Calculations on a surface Ni atom (bonded to 6 Al and 4 Ni, and to C of the adsorbate; 0.1 Å below the adsorbate-free surface's top heavy atom) beside intact adsorbed CF3COOH on clean NiAl(110) slab (surface coverage 1.08 nm⁻²) with r²SCAN+rVV10 yield a smallest bond length d(Ni–Al) of 2.40 angstrom, a distance from Ni to its farthest bonded Al neighbor of 2.70 angstrom, a minimum bond distance r<sub>min</sub>(Ni–Ni) of 2.74 angstrom, a largest bond length d(Ni–Ni) of 3.02 angstrom and a surface–adsorbate Ni–C bond length of 1.96 angstrom.